Task: estimate the LDA result for MgZn2CoF8 [P-1].
Answer: net magnetic moment μ 0.25 μB per atom

Task: estimate the SOGGA11 result for Sn substituting for Sb in Au3Sb2 [Ibam] (1 in 12) (remark: doubtful: it includes the strain energy of another functional's geometry).
Answer: energy of substitution -0.40 eV

Q: What does r²SCAN give for Cu4FeSSe3 [Cm]?
A: The electronic density of states near the Fermi level (within about 0.4 eV) is 0.352 states/eV per atom, the DOS spin polarization near EF is 56.65 %, the largest local magnetic moment (spin contribution) is 3.314 μ_B and the E_mix (ref. FeCu4S4 and FeCu4Se4, both I-42m) is 0.869 meV atom⁻¹.

Task: estimate the HISS+SOC result for the Hg2MgSeTe2(010) surface [Cm] (9.0-Å-thick slab).
Answer: CBM depth below vacuum 3.94 eV

Q: What does PBEsol give for a neutral vacancy on the Br sublattice (site 2 of 3) in sodium tetrabromogallate (NaGaBr4) [Pnma] (24-atom simulation cell)?
A: The total magnetic moment per cell is 1 μ_B and the largest local magnetic moment (spin contribution) is 0.262 μ_B.

Q: What does r²SCAN give for a (010) film of Ni5Al (about 11 Å thick ({110} on the underlying cubic axes), with Cu for the outermost Ni)?
A: The net magnetic moment μ is 0.19 μB per atom.

Q: What does LDA give for a neutral Ir vacancy in IrRh2NiAl4 [R-3m] (32-atom cell, from the pure elements) (remark: doubtful: it includes the strain energy of another functional's geometry)?
A: The ΔEf is 2.01 eV.

Q: What does PBEsol give for the (110) surface of TaOsSb [F-43m] (8.7 Å film)?
A: The theoretical band gap is 0.00 eV.

Task: estimate the BEEF-vdW result for a neutral vacancy on the Br sublattice in BrCl2Rb [P63/mmc] (32-atom supercell, referenced to the pure elements) (remark: doubtful: it includes the strain energy of another functional's geometry).
Answer: ΔEf 1.53 eV

Q: What does HSE06 give for the (001) surface of NiCu3 [Pmmn] (4.3 Å film)?
A: The theoretical band gap is 0.00 eV.
Measurements on bulk Cu0.75Ni0.25 (alloy, Fm-3m) find a band gap of 0 eV (metallic, no gap).

Q: What does r²SCAN give for SrNiCuSi [P-6m2]?
A: The electronic density of states near the Fermi level (within about 0.2 eV) is 0.436 states/eV per atom.

Task: estimate the PBEsol result for Sn replacing Si (site 1 of 2) in Hf2MoPtSi2 [Pmc21] (on 1 of 8 sublattice sites).
Answer: electronic density of states near the Fermi level (within about 0.4 eV) 0.591 states/eV per atom

Task: estimate the HSE06 result for the Mg2RhZr(100) surface [I4/mmm] (10.7-Å-thick slab).
Answer: theoretical band gap 0.00 eV

Task: estimate the TASK result for the (010) surface of Mg2CdSe3 [Cc] (6.3 Å film).
Answer: CBM depth below vacuum 2.43 eV

Task: estimate the PET-MAD-S 1.6 (machine-learned potential) result for TaW7 [P-4m2].
Answer: volume per atom 16.4 Å^3/atom

Task: estimate the PBEsol result for Cl replacing O (site 2 of 2) in Cu2O4ScY [P-3m1] (on 1 of 16 sublattice sites).
Answer: theoretical largest eigenvalue gap in the neighborhood of the Fermi level 1.323 eV and theoretical HOMO-LUMO gap 0.182 eV